Relaxed structures from a DFT study of interstitial O near the interface of orthorhombic HfO2(100) on amorphous SiO2

They can include metastable forms and reference structures, such as a clean host or a free molecule. Learned potentials proposed many of the starting structures, and made any amorphous part.

A periodic cell (Hf50O174Si37), relaxed in r2SCAN:
261
Lattice="11.2608 0 0 0.0512 11.2991 0 0 0 25.829" pbc="T T T"
O 9.633 7.987 0.006
O 11.149 10.236 0.029
O 6.693 1.086 0.138
O 2.862 6.022 0.166
O 4.924 7.647 0.213
O 9.259 1.913 0.297
O 0.328 6.772 0.326
O 7.225 8.851 0.267
O 4.842 4.144 0.422
O 2.436 10.923 0.388
Hf 2.396 1.849 0.945
Hf 9.064 4.123 0.948
Hf 1.078 4.963 0.952
Hf 3.535 9.298 1.08
Hf 11.242 8.588 1.184
Hf 4.609 5.88 1.286
Hf 6.795 10.697 1.251
Hf 10.416 0.622 1.434
Hf 5.868 2.796 1.353
Hf 8.187 7.388 1.402
O 8.746 10.71 1.748
O 4.215 1.596 1.783
O 10.857 3.687 1.837
O 6.547 6.185 1.867
O 1.844 8.423 1.886
O 7.665 3.323 2.414
O 2.011 3.4 2.432
O 5.311 10.056 2.397
O 0.943 1.096 2.451
O 8.853 5.592 2.568
O 4.147 7.883 2.638
O 9.886 7.908 2.551
O 6.459 1.017 2.719
O 3.214 5.57 2.664
O 10.99 10.198 2.667
O 0.716 6.106 2.944
O 5.285 3.988 3.036
O 7.473 8.627 2.998
O 3.012 10.673 3.027
O 9.76 1.619 3.117
Hf 4.59 0.515 3.601
Hf 0.258 2.846 3.608
Hf 7.026 5.1 3.637
Hf 2.413 7.301 3.607
Hf 9.233 9.666 3.707
Hf 7.912 1.813 4.013
Hf 3.413 4.061 4.015
Hf 10.26 6.282 4.008
Hf 5.625 8.562 3.959
Hf 1.254 10.843 3.974
O 3.471 1.959 4.459
O 10.289 4.22 4.51
O 5.789 6.498 4.472
O 1.232 8.749 4.49
O 8.052 11.053 4.531
O 0.498 1.292 5.023
O 7.26 3.56 5.044
O 9.517 8.08 5.045
O 5.034 10.321 5.022
O 2.724 5.808 5.112
O 1.661 3.538 5.212
O 8.422 5.81 5.192
O 3.91 8.055 5.231
O 10.657 10.345 5.239
O 6.136 1.299 5.301
O 4.64 4.245 5.723
O 0.154 6.506 5.725
O 6.9 8.791 5.691
O 2.437 11.041 5.725
O 9.11 2.02 5.755
Hf 0.067 8.602 6.242
Hf 2.288 1.797 6.269
Hf 9.056 4.078 6.277
Hf 4.541 6.327 6.264
Hf 6.812 10.863 6.273
Hf 10.316 0.637 6.598
Hf 1.344 5.112 6.649
Hf 8.07 7.399 6.58
Hf 3.628 9.639 6.603
Hf 5.831 2.873 6.651
O 6.388 6.194 7.096
O 1.905 8.509 7.115
O 4.103 1.726 7.186
O 10.883 3.94 7.158
O 8.628 10.79 7.176
O 0.829 1.128 7.596
O 9.854 7.938 7.629
O 7.601 3.433 7.69
O 3.136 5.629 7.678
O 5.386 10.203 7.656
O 8.744 5.667 7.813
O 4.255 7.934 7.825
O 11.002 10.165 7.773
O 6.503 1.146 7.935
O 1.97 3.369 7.913
O 0.751 6.232 8.335
O 7.493 8.512 8.332
O 9.731 1.715 8.408
O 5.23 3.924 8.421
O 3.066 10.764 8.374
Hf 9.202 9.688 8.837
Hf 4.73 0.637 8.934
Hf 0.163 2.872 8.932
Hf 6.915 5.197 8.889
Hf 2.488 7.396 8.854
Hf 1.208 10.784 9.121
Hf 10.157 6.409 9.171
Hf 7.902 1.911 9.342
Hf 3.403 4.02 9.326
Hf 5.671 8.67 9.276
O 1.188 8.726 9.625
O 5.648 6.559 9.655
O 10.265 4.344 9.801
O 3.507 1.934 9.976
O 0.562 1.204 10.12
O 2.702 5.806 10.231
O 9.536 8.146 10.232
O 10.627 10.339 10.279
O 5.095 10.443 10.288
O 7.258 3.705 10.397
O 8.364 5.964 10.377
O 3.844 8.164 10.495
O 6.186 1.432 10.568
O 1.576 3.516 10.595
O 4.61 4.28 11.032
O 11.26 6.544 10.991
O 6.869 8.847 10.952
O 9.14 2.215 11.072
O 2.211 10.803 11.087
Hf 4.434 6.38 11.407
Hf 0.118 8.642 11.409
Hf 2.149 1.544 11.49
Hf 8.996 4.27 11.46
Hf 9.996 0.435 11.608
Hf 6.667 10.904 11.63
Hf 1.22 5.254 11.829
Hf 8.206 7.548 11.853
Hf 5.879 3.049 12.078
O 6.348 6.3 12.136
O 8.56 10.261 12.162
O 1.812 8.214 12.271
Hf 3.335 9.477 12.262
O 10.8 3.98 12.491
O 0.288 1.479 12.609
O 3 5.787 12.8
O 8.336 0.265 12.858
O 3.403 0.945 12.943
O 9.938 8.074 12.889
O 10.976 10.276 12.898
O 8.739 5.773 12.957
O 5.985 1.266 13.06
O 4.598 7.703 13.131
O 5.167 10.326 13.079
O 1.889 3.28 13.231
O 7.461 3.749 13.204
Si 0.276 2.877 13.398
O 4.52 3.408 13.554
Si 6.066 7.157 13.554
O 7.266 8.191 13.564
Si 4.734 0.483 13.756
O 0.796 5.84 13.755
Si 10.351 9.222 13.986
Si 7.793 5.104 14.121
O 2.74 9.841 14.149
Si 2.279 6.11 14.293
Si 3.149 3.5 14.358
O 6.44 5.93 14.596
O 0.352 8.703 14.83
O 11.002 2.696 14.863
O 9.205 9.585 15.076
O 2.882 4.873 15.154
O 2.574 7.417 15.169
Si 1.925 8.906 15.162
O 4.733 0.664 15.382
O 2.826 2.334 15.442
O 8.694 4.958 15.45
O 0.401 0.295 15.949
Si 11.035 1.758 16.178
Si 4.069 1.823 16.338
O 9.496 7.342 16.399
O 5.013 3.154 16.493
O 9.482 1.548 16.581
Si 9.206 8.935 16.578
Si 9.395 5.757 16.685
O 1.852 9.519 16.682
O 10.791 5.006 17.026
Si 0.604 10.453 17.117
O 7.461 3.086 17.243
O 0.555 2.616 17.305
O 7.782 9.149 17.381
O 10.451 9.654 17.355
Si 6.005 3.593 17.694
Si 8.647 2.173 17.811
O 3.652 1.396 17.851
Si 11.045 3.802 18.096
O 6.067 5.167 18.1
O 8.609 5.565 18.068
O 0.936 11.274 18.477
O 7.98 0.973 18.649
O 9.681 3.098 18.663
Si 7.064 8.911 18.848
O 5.538 2.767 19.003
Si 7.312 5.807 18.96
O 5.449 9.059 19.14
Si 4.238 1.861 19.311
O 0.662 4.312 19.325
O 7.293 7.377 19.254
O 1.256 6.895 19.666
Si 8.409 0.097 19.932
O 7.784 9.936 19.872
Si 0.328 10.937 19.935
O 10.042 11.286 19.974
O 4.716 0.557 20.111
O 0.515 9.357 20.087
O 3.277 2.669 20.359
O 7.45 5.063 20.382
Si 1.149 5.429 20.351
O 3.067 8.73 20.371
Si 1.536 8.226 20.553
Si 4.676 8.786 20.565
O 2.619 5.107 20.908
O 0.975 0.473 21.112
O 7.973 0.891 21.245
O 5.069 4.366 21.169
O 5.175 7.433 21.31
Si 3.559 3.911 21.402
O 0.168 5.512 21.643
Si 4.683 0.186 21.691
Si 6.57 4.625 21.66
O 5.06 9.915 21.669
O 1.089 7.919 22.086
O 7.214 3.27 22.236
O 3.254 0.445 22.337
Si 7.23 1.676 22.406
Si 1.684 0.679 22.533
O 5.737 1.074 22.534
O 6.484 5.775 22.803
Si 0.447 6.606 22.812
Si 5.447 7.023 22.858
O 3.382 3.678 23.003
O 1.392 2.155 23.132
O 4.066 6.69 23.619
O 1.229 10.898 23.644
O 10.347 6.768 23.66
O 6.155 8.222 23.717
O 8.085 1.416 23.761
O 1.599 6.186 23.85
Si 2.517 2.859 24.11
Si 2.806 6.951 24.639
O 3.313 1.743 24.944
O 2.633 8.48 25.137
Si 10.134 6.439 25.248
Si 5.855 8.682 25.22
Si 1.137 11.077 25.231
Si 7.893 1.931 25.253
O 1.874 3.585 25.473
O 10.627 4.787 25.501
O 7.401 3.43 25.61
O 5.182 10.107 25.606
O 0.579 1.246 25.754
O 8.587 5.894 25.796

A periodic cell (Hf100O349Si74, charge +1, net moment 1 μB), relaxed in HSE06:
523
Lattice="11.312 11.2991 0 -11.2096 11.2991 0 0 0 25.829" pbc="T T T"
O -1.617 7.973 0.01
O -0.093 10.223 0.035
O -1.568 19.273 0.011
O -0.05 21.526 0.044
O -4.498 12.376 0.149
O 2.869 6.014 0.162
O -6.325 7.645 0.214
O 4.936 7.648 0.223
O 6.764 12.379 0.151
O 2.92 17.311 0.164
O 0.337 6.763 0.326
O -4.025 8.844 0.26
O 7.237 8.848 0.271
O -1.937 13.207 0.291
O 9.321 13.207 0.3
O 0.383 18.062 0.328
O -8.819 10.918 0.388
O 2.449 10.921 0.387
O -6.341 15.448 0.425
O 4.918 15.445 0.432
Hf -8.811 13.135 0.944
Hf 2.454 13.135 0.939
Hf -2.137 15.413 0.945
Hf 1.135 16.253 0.943
Hf -2.185 4.115 0.95
Hf 1.088 4.957 0.952
Hf -7.717 9.29 1.076
Hf 3.546 9.293 1.082
Hf -0.01 8.573 1.184
Hf 0.04 19.872 1.189
Hf 4.616 5.877 1.283
Hf -4.456 10.682 1.253
Hf 6.805 10.687 1.257
Hf -5.33 14.09 1.349
Hf 4.668 17.178 1.282
Hf -3.067 7.38 1.397
Hf -0.785 11.907 1.425
Hf 10.472 11.908 1.437
Hf 5.932 14.091 1.357
Hf -3.016 18.679 1.402
O -2.504 10.706 1.748
O 8.754 10.709 1.76
O -6.989 12.905 1.788
O 4.274 12.901 1.787
O -0.347 15.001 1.844
O -0.397 3.701 1.852
O -4.709 6.188 1.88
O 1.852 8.429 1.896
O -4.66 17.49 1.881
O 1.901 19.729 1.897
O 2.013 3.393 2.434
O -5.948 10.058 2.398
O 5.316 10.056 2.401
O 0.993 12.392 2.446
O -3.541 14.623 2.416
O 7.724 14.621 2.425
O 2.065 14.694 2.427
O 0.94 1.094 2.458
O -2.407 5.591 2.573
O -7.11 7.881 2.636
O -1.375 7.904 2.55
O 4.151 7.881 2.645
O -2.357 16.891 2.574
O -1.324 19.204 2.555
O 3.216 5.567 2.658
O -0.266 10.19 2.667
O -4.746 12.314 2.716
O 6.516 12.314 2.726
O 3.274 16.867 2.662
O -0.216 21.49 2.676
O 0.722 6.119 2.946
O 0.775 17.418 2.946
O -3.783 8.641 2.981
O 7.48 8.637 2.993
O -8.245 10.685 3.029
O 3.018 10.681 3.022
O -5.916 15.293 3.034
O 5.348 15.287 3.041
O -1.492 1.621 3.12
O -1.441 12.921 3.106
Hf 0.262 2.837 3.608
Hf -4.23 5.094 3.635
Hf 2.414 7.296 3.602
Hf -6.616 11.812 3.592
Hf 4.642 11.809 3.594
Hf 0.311 14.137 3.598
Hf -4.179 16.394 3.635
Hf 2.466 18.594 3.602
Hf -2.022 9.659 3.698
Hf 9.237 9.659 3.706
Hf 3.421 4.055 4.004
Hf -0.997 6.278 4.006
Hf -5.628 8.556 3.95
Hf 5.633 8.557 3.957
Hf -10 10.835 3.978
Hf 1.26 10.834 3.968
Hf -3.289 13.107 4.005
Hf 7.973 13.104 4.017
Hf 3.472 15.353 4.005
Hf -0.943 17.575 4.006
O -0.957 4.222 4.525
O -5.455 6.5 4.479
O 5.807 6.501 4.483
O 1.253 8.75 4.503
O -3.19 11.057 4.521
O 8.072 11.056 4.54
O -7.724 13.262 4.465
O 3.535 13.261 4.46
O -0.907 15.521 4.517
O 1.302 20.05 4.505
O 0.512 1.286 5.035
O -1.729 8.075 5.041
O -6.213 10.316 5.012
O 5.05 10.318 5.015
O 0.563 12.583 5.013
O -3.934 14.855 5.048
O -1.677 19.373 5.047
O 2.741 5.804 5.109
O 7.33 14.856 5.057
O 2.792 17.101 5.11
O 1.672 3.536 5.211
O -2.826 5.806 5.194
O -7.334 8.049 5.233
O 3.931 8.05 5.243
O -0.587 10.338 5.24
O 1.719 14.835 5.205
O -2.775 17.106 5.199
O -5.053 12.594 5.296
O 6.209 12.595 5.311
O -0.54 21.638 5.253
O 0.169 6.511 5.722
O -4.34 8.791 5.673
O 6.924 8.795 5.685
O -8.808 11.045 5.723
O 2.455 11.046 5.712
O -2.082 13.321 5.747
O 4.708 15.546 5.716
O -6.554 15.55 5.715
O 0.22 17.811 5.722
O 9.18 13.318 5.765
Hf 0.069 8.598 6.245
Hf 2.335 13.091 6.25
Hf 0.124 19.895 6.248
Hf -2.194 4.072 6.271
Hf 4.557 6.318 6.256
Hf -4.434 10.851 6.252
Hf 6.823 10.851 6.265
Hf -8.91 13.091 6.26
Hf -2.14 15.368 6.27
Hf 4.607 17.617 6.253
Hf 1.36 5.116 6.635
Hf -3.179 7.396 6.573
Hf -7.619 9.634 6.589
Hf 3.632 9.636 6.593
Hf -0.892 11.925 6.589
Hf 10.38 11.926 6.605
Hf -5.373 14.166 6.639
Hf 5.893 14.172 6.642
Hf 1.406 16.41 6.638
Hf -3.125 18.695 6.575
O -4.862 6.194 7.104
O 1.908 8.522 7.129
O -4.812 17.514 7.11
O 1.964 19.823 7.127
O -0.366 3.95 7.168
O -2.623 10.785 7.153
O 8.633 10.8 7.192
O -7.094 13.033 7.176
O 4.161 13.042 7.171
O -0.316 15.259 7.161
O 0.841 1.135 7.617
O -1.403 7.931 7.621
O -5.862 10.202 7.634
O 5.384 10.204 7.637
O 0.874 12.432 7.578
O -1.356 19.24 7.634
O 3.143 5.643 7.676
O -3.603 14.729 7.699
O 7.667 14.716 7.712
O 3.194 16.934 7.672
O -2.514 5.66 7.81
O -6.996 7.939 7.828
O 4.259 7.945 7.844
O -0.268 10.171 7.793
O -2.464 16.966 7.812
O -0.207 21.472 7.796
O 1.981 3.385 7.902
O 6.553 12.445 7.946
O -4.707 12.455 7.931
O 2.031 14.673 7.9
O 0.767 6.237 8.334
O -3.764 8.522 8.319
O 7.495 8.535 8.337
O 0.814 17.543 8.33
O -1.514 1.718 8.436
O -8.18 10.764 8.358
O 3.061 10.78 8.358
O -1.476 13.038 8.407
O -5.967 15.249 8.405
O 5.295 15.23 8.415
Hf -2.077 9.699 8.847
Hf 2.55 18.692 8.844
Hf 0.182 2.895 8.912
Hf -4.338 5.191 8.884
Hf 2.489 7.401 8.853
Hf 9.188 9.695 8.859
Hf -6.471 11.928 8.919
Hf 4.747 11.957 8.892
Hf 0.228 14.166 8.915
Hf -4.285 16.491 8.881
Hf -10.019 10.772 9.116
Hf 1.209 10.776 9.127
Hf -1.093 6.401 9.155
Hf -1.043 17.69 9.158
Hf 3.42 4.036 9.308
Hf -5.58 8.666 9.264
Hf 5.675 8.655 9.266
Hf -3.311 13.214 9.32
Hf 7.948 13.21 9.329
Hf 3.46 15.318 9.313
O 1.202 8.728 9.646
O 1.276 20.035 9.645
O -5.582 6.573 9.667
O 5.683 6.578 9.676
O -0.975 4.342 9.803
O -0.929 15.632 9.812
O -3.04 11.211 9.923
O -7.698 13.252 9.918
O 3.554 13.245 9.959
O 0.568 1.215 10.149
O 8.257 11.196 10.053
O 0.659 12.508 10.088
O 2.722 5.818 10.234
O -1.706 8.136 10.208
O -6.135 10.423 10.234
O 5.133 10.449 10.218
O 2.77 17.104 10.224
O -1.661 19.434 10.219
O -0.606 10.337 10.326
O -0.508 21.621 10.305
O -2.883 5.948 10.367
O -3.939 14.998 10.385
O 7.349 14.986 10.393
O -2.829 17.244 10.373
O -7.399 8.159 10.498
O 3.872 8.167 10.519
O 1.607 3.527 10.59
O -5.065 12.747 10.58
O 6.185 12.775 10.56
O 1.643 14.82 10.585
O -4.295 8.916 10.937
O -0.019 6.533 11
O 6.957 8.938 10.97
O -6.589 15.574 11.03
O 4.683 15.589 11.021
O 0.067 17.853 10.987
O -2.078 2.22 11.087
O 2.249 10.805 11.101
O -8.984 10.864 11.091
O -2.105 13.492 11.123
Hf 4.444 6.372 11.417
Hf 0.097 8.629 11.41
Hf 4.496 17.677 11.402
Hf 0.161 19.913 11.406
Hf -2.237 4.275 11.466
Hf 10.299 11.864 11.5
Hf 2.195 12.849 11.476
Hf -8.959 12.89 11.483
Hf -2.204 15.551 11.471
Hf -4.539 10.929 11.623
Hf 6.578 10.952 11.566
Hf -1.25 11.71 11.65
Hf 1.24 5.268 11.829
Hf -3.067 7.532 11.813
Hf 1.279 16.539 11.817
Hf -3.023 18.813 11.823
O -4.903 6.319 12.133
Hf -5.301 14.344 12.082
Hf 5.927 14.364 12.087
O -4.853 17.605 12.138
Hf -7.885 9.484 12.241
O 1.782 8.169 12.275
Hf 3.288 9.434 12.287
O 1.852 19.586 12.279
O -0.419 3.964 12.486
O -2.812 11.029 12.544
O -0.4 15.278 12.488
O 0.415 1.505 12.631
O 8.421 11.722 12.644
O 0.333 12.784 12.595
O 3.009 5.802 12.808
O 3.04 17.117 12.779
O -1.409 8.159 12.856
O -0.3 10.278 12.9
O -7.667 12.376 12.905
O -1.353 19.474 12.862
O -0.469 21.695 12.876
O -2.499 5.779 12.952
O -6.08 10.376 13.035
O 5.086 10.368 13.013
O 3.442 12.336 12.957
O -2.443 17.082 12.958
O -6.651 7.721 13.115
O 4.611 7.696 13.148
O 8.085 10.547 13.098
O -5.077 12.568 13.095
O 6.039 12.558 13.06
O 1.951 3.323 13.245
O 1.936 14.608 13.227
O -3.718 15.074 13.188
O 7.511 15.078 13.194
Si 0.35 2.911 13.422
Si 0.333 14.174 13.395
Si -5.18 7.191 13.541
O -3.994 8.232 13.515
Si 6.078 7.153 13.563
O 7.279 8.174 13.551
O 4.577 14.744 13.555
O -6.616 14.752 13.578
Si -6.381 11.829 13.747
Si 4.753 11.811 13.744
O 0.839 17.162 13.723
O 0.811 5.812 13.762
Si -0.962 9.256 13.991
Si -0.946 20.594 13.992
Si -3.459 5.131 14.115
O -8.496 9.901 14.11
Si -3.39 16.418 14.124
O 2.687 9.839 14.153
Si 2.285 6.115 14.302
Si 2.313 17.439 14.268
Si 3.218 3.535 14.371
Si 3.201 14.83 14.353
O -4.799 5.975 14.585
O -4.75 17.229 14.594
O 0.399 20.12 14.718
O 0.3 8.696 14.81
O -0.232 2.686 14.856
O -0.202 13.988 14.854
O -2.094 9.594 15.095
O 2.927 16.212 15.131
O 2.588 18.766 15.111
Si 1.969 20.266 15.097
O 2.93 4.904 15.163
O 2.535 7.43 15.173
Si 1.867 8.908 15.168
O 9.193 9.567 15.166
O -2.573 4.974 15.448
O -6.423 11.991 15.369
O 4.763 11.975 15.367
O -8.325 13.659 15.438
O 2.879 13.67 15.437
O -2.507 16.276 15.461
O -10.829 11.604 15.975
O 0.42 11.591 15.951
Si -0.237 1.77 16.188
Si -0.179 13.063 16.177
Si -7.091 13.136 16.339
Si 4.11 13.135 16.333
O -1.789 7.348 16.413
O -1.66 18.624 16.441
O -6.157 14.467 16.513
O 5.06 14.456 16.492
Si -2.091 8.935 16.592
O -9.406 9.537 16.627
O -1.732 12.878 16.573
O 9.515 12.875 16.562
Si -1.884 5.765 16.696
O 1.79 9.515 16.685
Si -1.802 17.044 16.714
Si -1.967 20.202 16.653
O -0.491 5.014 17.041
O -0.416 16.282 17.045
Si 0.554 10.459 17.128
Si 0.677 21.755 17.127
O 7.495 14.38 17.247
O 0.537 2.628 17.311
O 0.615 13.91 17.297
O -3.728 14.386 17.298
O -3.514 9.141 17.389
O -0.855 9.662 17.365
O -0.712 20.931 17.389
O 7.824 9.111 17.451
Si -5.184 14.898 17.73
Si 6.042 14.887 17.701
O -7.521 12.693 17.841
O 3.688 12.699 17.838
Si -2.541 13.465 17.835
Si 8.684 13.473 17.809
Si -0.238 3.807 18.106
O -2.679 5.564 18.069
Si -0.147 15.082 18.111
O -5.125 16.47 18.14
O 6.1 16.456 18.112
O -2.593 16.864 18.093
O -10.276 11.254 18.489
O 0.865 11.297 18.479
O 8.034 12.264 18.644
O -1.599 3.096 18.66
O -3.166 12.237 18.656
O -1.5 14.375 18.688
Si -4.222 8.903 18.858
Si 7.09 8.892 18.907
Si -3.969 5.803 18.969
O -5.662 14.062 19.022
O 5.572 14.052 18.997
Si -3.878 17.099 19.004
O -5.833 9.051 19.15
O 5.472 9.028 19.161
O 0.637 4.3 19.339
O -3.993 7.371 19.257
O 7.329 7.365 19.328
Si -6.962 13.155 19.312
Si 4.27 13.153 19.303
O 0.733 15.595 19.333
O 1.257 6.868 19.66
O 1.291 18.179 19.669
O -3.497 9.924 19.878
O 7.783 9.951 19.912
O 10.056 11.28 19.922
Si 8.477 11.403 19.933
Si 0.389 22.223 19.934
O 0.551 9.336 20.033
Si 0.323 10.913 19.951
Si -2.797 11.369 19.96
O -1.225 11.22 20.086
O 4.733 11.843 20.097
O -6.5 11.852 20.117
O 0.559 20.645 20.091
O -3.824 5.06 20.387
Si 1.144 5.412 20.358
O -8.21 8.704 20.371
O 3.078 8.684 20.367
O -7.925 13.964 20.35
O 3.321 13.967 20.351
O -3.749 16.336 20.414
Si 1.209 16.716 20.357
Si 1.542 8.201 20.536
Si -6.606 8.775 20.57
Si 4.68 8.764 20.575
Si 1.571 19.509 20.554
O 2.615 5.087 20.901
O 2.686 16.406 20.896
O 1.061 11.728 21.114
O -10.257 11.755 21.128
O -3.265 12.189 21.242
O 8.091 12.22 21.246
O 5.124 15.633 21.192
O -6.143 15.659 21.195
O -6.097 7.43 21.319
O 5.185 7.424 21.332
Si 3.556 3.899 21.401
Si 3.607 15.2 21.398
O 0.174 5.505 21.654
O -6.239 9.906 21.672
O 5.043 9.908 21.664
Si -6.543 11.478 21.695
Si 4.736 11.479 21.677
Si -4.642 15.909 21.686
Si 6.622 15.917 21.671
O 0.237 16.789 21.654
O 1.065 7.921 22.063
O 1.119 19.207 22.082
O 7.28 14.571 22.248
O -7.972 11.75 22.333
O -4.015 14.551 22.267
O 3.327 11.757 22.356
Si -3.996 12.957 22.417
Si 7.307 12.976 22.398
Si -9.54 11.966 22.541
Si 1.751 11.955 22.538
O -5.483 12.349 22.544
O 5.822 12.356 22.486
O -4.781 5.774 22.804
Si 0.447 6.612 22.808
O -4.721 17.064 22.822
Si 0.498 17.894 22.814
Si -5.815 7.022 22.861
Si 5.458 7.016 22.875
O 3.356 3.658 22.996
O 3.4 14.966 22.994
O 1.371 2.137 23.147
O 1.432 13.424 23.138
O 4.082 6.691 23.64
O 1.252 10.874 23.649
O 4.125 17.99 23.631
O -0.909 6.758 23.665
O -5.103 8.22 23.716
O 6.167 8.217 23.728
O -10.031 10.884 23.654
O -0.862 18.048 23.664
O 1.609 6.217 23.842
O -3.131 12.692 23.765
O 8.135 12.708 23.767
O 1.654 17.499 23.854
Si 2.502 2.845 24.11
Si 2.553 14.143 24.104
Si 2.817 6.954 24.644
Si 2.865 18.248 24.644
O -7.906 13.036 24.946
O 3.362 13.043 24.944
O 2.648 8.477 25.154
Si -5.397 8.677 25.217
Si 5.867 8.679 25.226
Si -10.12 11.067 25.237
Si 1.151 11.063 25.23
O 2.695 19.772 25.152
Si -1.116 6.428 25.251
Si -3.305 13.217 25.253
Si 7.955 13.222 25.257
Si -1.07 17.728 25.252
O 1.872 3.572 25.478
O -0.626 4.782 25.51
O 1.917 14.869 25.47
O -0.58 16.082 25.505
O -6.065 10.098 25.615
O 5.198 10.101 25.618
O -3.796 14.714 25.614
O 7.464 14.718 25.622
O 0.582 1.231 25.765
O -2.66 5.885 25.804
O 0.639 12.527 25.753
O -2.613 17.186 25.806
